First-principles data

When tetragonal Mo1 O12 W3 [No. 123] (+2% biaxial strain in the (110) plane, other dimensions held) is calculated with LDA, the mean in-plane stress, positive in tension is 10.67 GPa.

When trigonal Cu2 In1 O4 Sc1 [No. 164] (+3% biaxial strain in the (0001) plane, other dimensions held) is calculated with PBEsol (remark: doubtful), the mean in-plane stress, positive in tension is 7.195 GPa.

When zincblende SiGe [No. 216] (-2.25% biaxial strain in the (001) plane, other dimensions held) is calculated with PBEsol, the mean in-plane stress, positive in tension is -4.783 GPa.

When trigonal Cd2 S7 Se1 Zn6 [No. 156] (-0.8% biaxial strain in the (0001) plane) is calculated with PBEsol (remark: doubtful), the mean in-plane stress, positive in tension is -1.097 GPa.

We ran PBEsol on monoclinic Mo1 N2 Zr1 [No. 12] (+1.6% biaxial strain in the (001) plane, other dimensions held) and found that its mean in-plane stress, positive in tension is 8.398 GPa.

When orthorhombic Mo5 Ta1 [No. 65] (+2% biaxial strain in the (001) plane, other dimensions held) is calculated with PBE, the mean in-plane stress, positive in tension is 10.79 GPa.

We ran PBE on tetragonal Hf1 O9 Sr3 Ti2 [No. 123] (+2.25% biaxial strain in the (001) plane, other dimensions held) and found that its mean in-plane stress, positive in tension is 8.022 GPa.

We ran PBEsol on orthorhombic Ge4 Si1 [No. 74] (-1.5% biaxial strain in the (001) plane) and found that its mean in-plane stress, positive in tension is -2.160 GPa.

We ran rigid-ion Morse (force field) on GeSiO4 [P21] (-1.5% biaxial strain in the (001) plane) and found that its mean in-plane stress, positive in tension is -0.282 GPa.